Calculated properties

Be2AlNbO6 [R-3], temperature: 600 by Boltzmann equation in r2SCAN → average lattice thermal conductivity at 600 K (r2SCAN) 7 W m-1 K-1, smallest principal value of the lattice thermal conductivity tensor at 600 K from the Boltzmann transport equation with r²SCAN 6.19 W m-1 K-1, κ_L anisotropy (max/min) at 600 K from the r²SCAN phonon BTE 1.20, r2SCAN BTE mode-averaged phonon linewidth normalized by frequency at 600 K 2.90 %, off-diagonal share of the lattice thermal conductivity at 600 K from r2SCAN Boltzmann transport 13.00 %